Simulation summary

Crystal; Space group; System; Theory; Remark; Calculated E_g [eV]
Gd₃Pt₂AuIn₃; P6̄2m; lattice parameters set to La₃Pt₂AuIn₃ values; GGA-PBEsol; -; 0.00
Mg₅CoNi₂O₈; P4/mmm; -; r²SCAN; not the ground state; 0.15
IrNi₅; P6̄2m; P = 4 GPa; HSE; -; 0.00
PbB₂S₄; I422; -; GGA-PBEsol; -; 2.46
K₂Cd₂STeSe; Cm; -; HSE; -; 2.26
Ni3PdTe8; C2/m; -; HSE; -; 0.00
InGaAl₅P₇; R3m; -; LDA; -; 1.02
Zr2InN; P63/mmc; +1% uniaxial strain along [0001]; HISS; -; 0.00
SnGeSi₂O₈; Pm; -; DD-r2SCANH; -; 5.61
Pb₅SSe₂Te₂; R3̄m; R3̄m site ordering, fraction of unlike pairs = 29%; TM; -; 0.56
Ge9Si7; P3m1; -; OFR2; -; 0.44
TiMo2SSe5; P3m1; -; HSE; -; 0.00